1. ReMo3S5Se3 (space group #8), +1.2% biaxial strain in the (100) plane: PBE+D3(BJ) longest Mo–neighbour distance in the first coordination sphere 2.573 angstrom, strain along the (100) plane normal -0.557 %
2. MoTi3N2 (space group #44), -3% biaxial strain in the (001) plane: DFT-PBE longest Mo–neighbour distance in the first coordination sphere 2.089 angstrom, strain along the (001) plane normal 2.395 %
3. TiMoHfN3 (space group #44), +1% biaxial strain in the (001) plane: DFT-PBE longest Mo–neighbour distance in the first coordination sphere 2.317 angstrom, strain along the (001) plane normal -0.916 %
4. MoWN2 (space group #44), +1% uniaxial strain along [100]: DFT (r2SCAN) longest Mo–neighbour distance in the first coordination sphere 2.217 angstrom, mean lateral strain ε_lat -0.226 %
5. MoTi3Si3Ge (space group #25): DFT (r2SCAN) longest Mo–neighbour distance in the first coordination sphere 2.914 angstrom
6. Mo3W3Ta (space group #8), +1% biaxial strain in the (001) plane: DFT-PBE longest Mo–neighbour distance in the first coordination sphere 3.265 angstrom, strain along the (001) plane normal -0.823 %
7. Mo2WTaSe8 (space group #8), +2.25% uniaxial strain along [001]: PBE+D3(BJ) longest Mo–neighbour distance in the first coordination sphere 2.561 angstrom, mean lateral strain ε_lat -0.385 %
8. FeMoTi2 (space group #10), -1% uniaxial strain along [001]: DFT-PBE longest Mo–neighbour distance in the first coordination sphere 3.098 angstrom, mean lateral strain ε_lat 0.316 %
9. W2MoSi6 (space group C2/m), -1.5% biaxial strain in the (001) plane: DFT-PBE longest Mo–neighbour distance in the first coordination sphere 2.614 angstrom, strain along the (001) plane normal 0.737 %
10. Mo3W4Ta (space group #65), +1% uniaxial strain along [010]: DFT (r2SCAN) longest Mo–neighbour distance in the first coordination sphere 2.784 angstrom, mean lateral strain ε_lat -0.282 %
11. MoTaGeSi3 (space group #38), -0.75% biaxial strain in the (001) plane: DFT-PBEsol longest Mo–neighbour distance in the first coordination sphere 2.694 angstrom, strain along the (001) plane normal 0.331 %
12. MoSO6 (space group Pmn21), at 0.5 GPa: rev-vdW-DF2 longest Mo–neighbour distance in the first coordination sphere 1.864 angstrom, volume change -2.247 %
13. MoWTe4 (space group #51), -1% uniaxial strain along [001]: rVV10 longest Mo–neighbour distance in the first coordination sphere 2.765 angstrom, mean lateral strain ε_lat 0.217 %
14. Mo4Se5S3 (space group #8), +1% uniaxial strain along [010]: r2SCAN+D3(BJ) longest Mo–neighbour distance in the first coordination sphere 2.535 angstrom, mean lateral strain ε_lat -0.215 %
15. ReMo3S8 (space group #25), -1% biaxial strain in the (010) plane: r2SCAN+D3(BJ) longest Mo–neighbour distance in the first coordination sphere 2.435 angstrom, strain along the (010) plane normal 0.549 %
16. NbMoAl4 (space group F222), at 15 GPa: DFT-PBE longest Mo–neighbour distance in the first coordination sphere 2.790 angstrom, volume change -9.080 %
17. W3MoSe8 (space group Pmm2), +2% biaxial strain in the (010) plane: PBE+D3(BJ) longest Mo–neighbour distance in the first coordination sphere 2.546 angstrom, strain along the (010) plane normal -0.758 %
18. Mo2S3 (space group P21/m), -1.2% biaxial strain in the (100) plane: DFT-PBE longest Mo–neighbour distance in the first coordination sphere 2.838 angstrom, strain along the (100) plane normal 0.793 %
19. MoWSTe2Se (space group #31), +3.6% biaxial strain in the (010) plane: PBE+D3(BJ) longest Mo–neighbour distance in the first coordination sphere 2.740 angstrom, strain along the (010) plane normal -1.567 %
20. Mo2TiZrSi4 (space group #25), -2% uniaxial strain along [001]: DFT (r2SCAN) longest Mo–neighbour distance in the first coordination sphere 2.600 angstrom, mean lateral strain ε_lat 0.568 %
21. Mo3SnTe8 (space group Pmm2): rev-vdW-DF2 longest Mo–neighbour distance in the first coordination sphere 2.841 angstrom
22. MoWV2S8 (space group #25): PBE+D3(BJ) longest Mo–neighbour distance in the first coordination sphere 2.390 angstrom
23. W3MoS8 (space group Imm2), -2% biaxial strain in the (010) plane: PBE+D3(BJ) longest Mo–neighbour distance in the first coordination sphere 2.393 angstrom, strain along the (010) plane normal 0.670 %
24. MoO3 (space group #63): rev-vdW-DF2 longest Mo–neighbour distance in the first coordination sphere 1.679 angstrom
25. Mo5B6 (space group #65), +2% biaxial strain in the (010) plane: DFT-PBEsol longest Mo–neighbour distance in the first coordination sphere 2.458 angstrom, strain along the (010) plane normal -1.464 %
26. WMoO4 (space group Cm), at 3 GPa: PBE+D3(BJ) longest Mo–neighbour distance in the first coordination sphere 2.054 angstrom, volume change -4.195 %
27. NbWMo2Se8 (space group Pmm2), +1.6% biaxial strain in the (010) plane: PBE+D3(BJ) longest Mo–neighbour distance in the first coordination sphere 2.546 angstrom, strain along the (010) plane normal -0.616 %
28. CrMoB8 (space group C2/m), +2% biaxial strain in the (010) plane: DFT-PBEsol longest Mo–neighbour distance in the first coordination sphere 2.317 angstrom, strain along the (010) plane normal -0.845 %
29. W2Mo5CrN8 (space group Pm), -2% uniaxial strain along [010]: DFT-PBEsol longest Mo–neighbour distance in the first coordination sphere 2.204 angstrom, mean lateral strain ε_lat 0.470 %
30. WMo7N8 (space group Cm), +3% biaxial strain in the (010) plane: DFT (r2SCAN) longest Mo–neighbour distance in the first coordination sphere 2.346 angstrom, strain along the (010) plane normal -1.671 %
31. W3MoS2Te6 (space group Pm), +2% biaxial strain in the (001) plane: PBE+D3(BJ) (remark: doubtful) longest Mo–neighbour distance in the first coordination sphere 2.842 angstrom
32. GaMo4Se4S4 (space group #8), -1.5% uniaxial strain along [001]: DFT-PBEsol longest Mo–neighbour distance in the first coordination sphere 2.913 angstrom, mean lateral strain ε_lat 0.427 %